rev-vdW-DF2 predicts that the (110) surface of Sn3Si [I-42d] (8.4 Å film) has a calculated band gap of 0.00 eV.
PBE gives a (110) film of CoAl (about 8 Å thick) an E_vac − E_F of 4.85 eV.
MACE-MPA-0 (machine-learned potential) predicts that CoPd₂Ni [Pmm2] has an average volume per atom of 13.4 Å³/atom.
PBEsol gives a neutral silicon monovacancy (V_Si) (site 3 of 3) in Ge₃Si [Cm] (36-atom host supercell, Si-rich regime) (remark: doubtful: it includes the strain energy of another functional's geometry) an energy of formation of 2.80 eV.
MS2 gives a (001)-cut slab of SiO₂ (film thickness ~9 Å) a VBM depth below vacuum of 8.26 eV.
PBEsol gives TiTaSi₂ [P6̄m2] a DOS within ~0.2 eV of E_F of 0.420 states/eV per atom, a mean carrier speed at the Fermi energy of 6.578 10⁵ m/s, a Hill-averaged shear modulus G_H of 66.44 GPa, a VRH Young's modulus of 176.4 GPa, an elastic stiffness coefficient c11 of 205.5 GPa and an elastic stiffness coefficient c12 of 145.9 GPa.
PBEsol+D3(BJ) gives the (112̄0) surface plane of HgInAlO₄ [R3m] (5.0 Å thick film) a VBM depth below vacuum of 6.61 eV.
LDA predicts that a neutral boron monovacancy (V_B) (site 6 of 6) in B₂NP [Cm] (vs. pure elements, 24 atoms/cell) (remark: doubtful: it includes the strain energy of another functional's geometry) has an energy of formation of 2.97 eV.
r2SCAN+rVV10 predicts that Ga₃Sc₂AlN₆ [P31m] (remark: doubtful: it includes the strain energy of another functional's geometry) has a ΔE_f of -1.26 eV atom⁻¹.
PBE gives a (111)-cut slab of AuGa₂ (thickness of about 7 Å, with substitution of the outermost Ga by Ge) a mean nearest-neighbour distance of 2.655 Å, a thickness between the outermost atoms of 5.264 Å and a shortest interatomic distance between a substituted site and the remainder of the film of 2.688 Å.
PW91 predicts that a neutral sulfur monovacancy (V_S) in a sheet of Ga₆Te₃SeS₂ (supercell of 36 atoms) (remark: doubtful) has a CBM depth below vacuum of 4.71 eV.
PBEsol gives the (1 0 0) surface plane of Ir₃Ni₂ [C2/m] (3.8 Å thick film) a mean nearest-neighbour distance of 2.507 Å, a z_max − z_min of the slab's atomic positions of 2.713 Å and a shortest interatomic distance d_min of 2.503 Å.